DFT results

intermetallic LaPd6Cu6 in C2/m by HSE12s => density of states within about 0.4 eV of the Fermi level 0.228 states/eV per atom
intermetallic Zr2NbAg, slab model of the (110) surface, ca. 7 Å thick, outermost silver exchanged for lithium by HSE12s => calculated band gap 0.00 eV
InGa5Se5S in Cm, two-dimensional structure, 1L by rVV10 (remark: doubtful) => ionization energy 5.93 eV
zirconium nickel sulfide (Zr4NiS8) in C2/m, (100) face, d_slab = 8.4 Å by PET-OMat-S (machine-learned potential) => surface energy 1.21 J/m2
intermetallic FeCo7 in P-6m2 by PBEsol => energy of formation 0.03 eV/atom
aluminum germanide (Al6Ge5) in R-3c, Ag incorporated on the Ge sublattice (Ag_Ge) (6-fold site), 1-in-20 replacement by HSE06 (remark: doubtful: it includes the strain energy of another functional's geometry) => substitution energy 1.40 eV
chalcopyrite AgGaS2 in I-42d, Sc substituting for Ag, 1 in 16 by PBEsol (remark: doubtful: the moment doesn't fit the electron count, so bands are partly filled on this k-mesh) => net spin moment of the cell 1.75 μB, largest spin moment on one atom 0.544 μB
Ag5PO4Te in P4/nmm, Sb incorporated on the Te sublattice (Sb_Te), 1-in-4 replacement by r2SCAN => substitution energy 0.68 eV
strontium zinc oxide(010) in Pnma, d_slab = 5.0 Å by HLE16 => ionization energy 5.03 eV
manganese iron boride (Mn2FeB2) in P4/mbm, (101) face, d_slab = 5.1 Å by HISS => calculated band gap 0.00 eV
FeSb4 in C2 by r2SCAN => calculated widest gap near the Fermi level 0.446 eV, calculated gap between filled and empty levels 0.446 eV
SrIn5 in P6/mmm, (11-20) surface, 10.3 Å film by PBEsol => surface energy 0.59 J/m2
scheelite-type calcium tungstate(101), d_slab = 9.5 Å by MACE-MPA-0 (machine-learned potential) => surface energy 0.65 J/m2
thallium cobalt bismuth chloride (TlCoBiCl6) in P312, Br incorporated on the Cl sublattice (Br_Cl), 1-in-18 replacement by SOGGA => calculated gap between filled and empty levels 0.279 eV
intermetallic ZrTa2Ir2Ga2(10-11) in R-3m, d_slab = 3.7 Å by r2SCAN => surface energy 2.21 J/m2
manganese disulfide in P-3m1, two-dimensional structure, number of layers: 2 by rVV10+SOC => work function 5.90 eV
Y5Ag in P4/mmm, (110) surface, 10.0 Å film by PBEsol => surface energy 1.01 J/m2
ordered In0.5Ga0.5As(100) in P-4m2, d_slab = 10.4 Å by r2SCAN => ionization energy 5.03 eV
SnSi6C in Cm, (010) surface, 7.3 Å film by TM => ionization energy 4.58 eV
Mn2Fe2PdPt5Ni6 in Fmm2 by PBEsol => calculated band gap 0.00 eV
intermetallic Y3Zn2Ga in P4/mmm, neutral vacancy on the Zn sublattice (V_Zn), periodic cell with 24 atoms by LDA => density of states within about 0.4 eV of the Fermi level 0.875 states/eV per atom
intermetallic Cu4Sn3Bi in Pmm2 by r2SCAN => lattice constant a 4.201 Å, lattice constant b 5.052 Å, lattice constant c 7.292 Å
AgAuCl4, neutral Cl vacancy (2-fold site) in a sheet, 36-atom cell by r2SCAN+D3(BJ)-ATM => net spin moment of the cell 1 μB, largest spin moment on one atom 0.367 μB
Y4PtAl3 in Pmm2 by HSE06 => density of states within about 0.4 eV of the Fermi level 0.596 states/eV per atom